With HISS, we obtain for near-interface In_Hf in an a-HfO$_{2}$/a-InGaZn$_{4}$O$_{7}$ stack (a-HfO$_{2}$ side of interface 2, 2.0 Å in, bonded to 8 O, E$_{F}$ = E$_{VBM}$ of amorphous InGaZn$_{4}$O$_{7}$, against elemental tetragonal In and hcp Hf) (remark: one site in one model; not converged with the cell's size; a hybrid's energy for a metal is a doubtful reference; not checked against measurements) a defect formation energy in charge state -1 of 9.72 eV.

Calculations on Al(CH$_{3}$)(ads) on (Al,Rh)-terminated RhAl(110) with preadsorbed Al (9.9 nm⁻²) (1.01 nm² of surface per periodic cell) with RPBE//rev-vdW-DF2 (remark: the same calculation in rev-vdW-DF2 missed its lab check on clean surfaces) yield a formation energy E$_{f}$ with respect to solid aluminum and gaseous CH$_{4}$ and H$_{2}$ of -0.02 eV and an adsorption energy difference from the bare surface (positive if weaker) of 0.62 eV.

With HSE06, we obtain for V_O near the Al$_{2}$O$_{3}$/Al$_{0.25}$Ga$_{0.75}$N(0001) interface (3.1 Å into amorphous Al$_{2}$O$_{3}$ from interface 1 (Ga face, (0001), of Al$_{0.25}$Ga$_{0.75}$N), site bonded to 3 Al, E$_{F}$ at the Al$_{0.25}$Ga$_{0.75}$N VBM, relative to O$_{2}$ molecules) (remark: one site in one model; not converged with the cell's size; a lower structure may be missing; not checked against measurements) a defect formation energy in charge state +2 of 0.40 eV.

Calculations on adsorbed SiI$_{3}$ on Ni–Si-terminated NiSi(010) (lattice constants ordered b < a < c) with rev-vdW-DF2 (remark: this method missed its lab check; an adsorbate has partly split; some starts fell apart, so it may be short-lived) yield a reaction energy to form it from the gases HI, SiH$_{4}$ and H$_{2}$ of -4.08 eV.